[HSE06 ΔSCF on r2SCAN geometries] a-In–Ga–Zn–O with cation ratio In:Ga:Zn = 3:1:1, O atom (of a hydroxyl; neighbours Ga at 1.93 Å (which has 4 O), Zn at 2.08 Å (5 O), In at 2.22 Å (6 O); H at 1.015 Å; 1.01 Å from the defect) at interstitial H (charge -1; as a hydroxyl; nearest metals Ga at 2.4 Å, Zn at 2.5 Å, In at 2.6 Å, In at 2.8 Å and In at 2.9 Å) (remark: a learned potential made the glass; it may ionize in a larger cell; metals trap two of the electrons, and in HSE06 such forms are almost never as stable as charge +1; includes a lasting rearrangement of the glass; without the cell's charged background, about 0.2 eV higher per unit of positive charge): oxygen 1s core-level binding energy minus its mean value in the film without defects = 2.02 eV
[r2SCAN+rVV10//rev-vdW-DF2] reaction Zr(N(CH3)2)4(g) + 7 AlH3(N(CH3)3)(g) → ZrAl3(s) + 4 AlH2(N(CH3)2)(g) + 7 N(CH3)3(g) + 13/2 H2(g) (remark: this method missed its lab check, putting depositions too far uphill): reaction energy (electronic) = 2.32 eV, Gibbs reaction energy at 200 °C, all gases at 1 bar each = -3.82 eV, Gibbs reaction energy at 300 °C, all gases at 1 bar each = -4.99 eV, Gibbs reaction energy at 400 °C, all gases at 1 bar each = -6.16 eV
[rev-vdW-DF2] bare AlN(10-10), ordered monolayer of the carboxylic acid C7HF5O2 (R-COOH → RCOO* + H*, R = pentafluorophenyl, H* on a surface anion), 2.59 molecules per nm², 2 per cell (remark: not checked against measurements): grafting energy per molecule from the vapour onto the ungrafted surface (favourable when negative) = -4.85 eV, reaction energy per unit area relative to the uncoated surface and gas-phase molecules (negative = favorable) = -12.6 eV/nm²
[r2SCAN meta-GGA] phosphorus diffusing through bulk iridium (remark: this method missed its lab check): activation energy of diffusion, Ea, with any defect formation energy included = 2.13 eV